{"formula": "CuGa2LaZn", "sg": "I-4m2", "case": "nickel replacing copper, sublattice concentration 1/5", "xc": "optB88-vdW", "near-Fermi-level density of states (DOS, window half-width ≈ 0.4 eV) [states/eV per atom]": 0.508}
{"formula": "GaGeSnY2", "sg": "P21/m", "xc": "rev-vdW-DF2", "near-Fermi-level density of states (DOS, window half-width ≈ 0.4 eV) [states/eV per atom]": 0.533}